Calculated properties

SevenNet-0 (machine-learned potential) predicts that PdCo3Ni3AgIn4 [Pm] (remark: doubtful: the cell and its end members may not have kept one structure) has a ΔE_mix vs. Pmm2 PdNi6AgIn4 and Pmm2 PdCo6AgIn4 of 18.61 meV per atom.